Computed values

Formula	Space group	System	experiment	Theory	Remark	Result
SnSi₃	P4̄m2, #115	uniaxial strain ∥ [100]: -2.4%, transverse dimensions constant	-	PW91	-	strain energy 6.317 meV atom⁻¹; uniaxial stress (tension positive) -3.592 GPa
hexagonal La₂O₂S	-	+1.5% biaxial strain parallel to (0001)	-	DFT-PBE	-	CBM effective mass 1.04 m₀
BeCdSSe	P3m1, #156	under biaxial strain of -2.25% in the (0001) plane, other dimensions fixed	-	PBE0@PBE	-	calculated band gap 2.53 eV
ScNi2In	Fm-3m	-	-	DFT (LDA)	-	V/N 14.3 Å^3/atom
WRuGe2	Fm-3m	-	-	DFT-r2SCAN	-	wavenumber of the lowest-lying optical phonon at the Brillouin zone centre (negative if imaginary) 37.91 cm⁻¹
TiSi₃C₄	P4̄m2, #115	-	-	DFT-PBEsol	doubtful	static εr 14.7
HfNbB₄	Pmmm, #47	-	-	LAK	-	DOS within ~0.4 eV of EF 0.227 states/eV per atom
bcc Rb	-	-	bulk modulus = 2.6 GPa (cubic, 298 K)	DFT-PBEsol	-	K0 3 GPa